First-principles data

Compound	Symmetry	Functional	Mean Bader charge (Cs) [e]	Mean Bader charge (Cr) [e]	Mean Bader charge (As) [e]	Mean Bader charge (O) [e]
CsCrAs2O7	P21/c	r2SCAN+U	0.90	2.00	2.84	-1.23